formula & space group & case & theory & calculated Eg (direct) [eV] \\
\hline
ordered In0.2Ga0.8P & Imm2, no. 44 & in the unit cell of InGa4As5 & LC-ωPBE & 5.919 \\
Sn3Pb3SeS5 & Cm, no. 8 & (100) plane strained biaxially by +1.5%, remaining dimensions unchanged & vdW-DF3-opt1 & 1.078 \\